First-principles data

Calculations on CrRuF8 (P-1) with r2SCAN+U+rVV10 yield a shear modulus of elasticity of 23 GPa and a Young's modulus of 56 GPa. Calculations on Cr3OsO6F2 (Immm) with r2SCAN+rVV10 yield a shear modulus of elasticity of 83 GPa and a Young's modulus of 221 GPa. Calculations on SrLiAs (No. 62) with r2SCAN+rVV10 yield a shear modulus of elasticity of 31 GPa and a Young's modulus of 76 GPa. With DFT (r2SCAN), we obtain for Re₇W₂Zr₄ (No. 166) a shear modulus of elasticity of 91 GPa and a Young's modulus of 245 GPa. Calculations on ThCr₂O₄ (No. 88) with r2SCAN+U yield a shear modulus of elasticity of 68 GPa and a Young's modulus of 181 GPa. Calculations on HfScY₂La₃BaO₁₂ (No. 4) with DFT (r2SCAN) yield a shear modulus of elasticity of 74 GPa and a Young's modulus of 192 GPa. Calculations on Zn₃CuNi₈Co₄ (No. 221) with DFT (r2SCAN) yield a shear modulus of elasticity of 45 GPa and a Young's modulus of 125 GPa. With DFT (r2SCAN), we obtain for Al₅Fe₃ (No. 123) a shear modulus of elasticity of 106 GPa and a Young's modulus of 248 GPa. With DFT (r2SCAN), we obtain for Fe₃Ta (No. 123) a shear modulus of elasticity of 97 GPa and a Young's modulus of 249 GPa. Calculations on Fe₂CuGeC₂O₄F₁₂ (No. 15) with r2SCAN+U+rVV10 yield a shear modulus of elasticity of 27 GPa and a Young's modulus of 69 GPa. Calculations on Zn₃MgS₄ (No. 5) with DFT-PBEsol yield a shear modulus of elasticity of 42 GPa and a Young's modulus of 108 GPa. With r2SCAN+D4, we obtain for SbAs (No. 12) a shear modulus of elasticity of 16 GPa and a Young's modulus of 40 GPa. Calculations on VMnSrO₅ (No. 15) with r2SCAN+U yield a shear modulus of elasticity of 37 GPa and a Young's modulus of 100 GPa. Calculations on Fe₂CuTlSe₂S₂ (No. 12) with DFT (r2SCAN) yield a shear modulus of elasticity of 15 GPa and a Young's modulus of 38 GPa. Calculations on FeSbO3 (R3m) with r2SCAN+U+rVV10 yield a shear modulus of elasticity of 33 GPa and a Young's modulus of 90 GPa. Calculations on Al₈Cr₄Nb (No. 139) with DFT (r2SCAN) yield a shear modulus of elasticity of 87 GPa and a Young's modulus of 207 GPa. Calculations on Cu₅Co₃ (No. 47) with DFT (r2SCAN) yield a shear modulus of elasticity of 68 GPa and a Young's modulus of 181 GPa. With DFT (r2SCAN), we obtain for SnGe (No. 216) a shear modulus of elasticity of 36 GPa and a Young's modulus of 88 GPa. With DFT (r2SCAN), we obtain for Ga₂Mg₂CaN₄ (No. 8) a shear modulus of elasticity of 70 GPa and a Young's modulus of 177 GPa. Calculations on Mn₂Sr₄NCl₉ (No. 113) with r2SCAN+U+rVV10 yield a shear modulus of elasticity of 16 GPa and a Young's modulus of 43 GPa. Calculations on ScAl35N36 (P3m1) with DFT (r2SCAN) yield a shear modulus of elasticity of 127 GPa and a Young's modulus of 317 GPa. Calculations on Mo₁₃Ti₃ (No. 38) with DFT (r2SCAN) yield a shear modulus of elasticity of 102 GPa and a Young's modulus of 269 GPa. With DFT (r2SCAN), we obtain for hyperkagome Ir₃Na₄O₈ a shear modulus of elasticity of 46 GPa and a Young's modulus of 117 GPa. Calculations on VCr₂MnTe₆ (No. 162) with DFT (r2SCAN) yield a shear modulus of elasticity of 35 GPa and a Young's modulus of 84 GPa.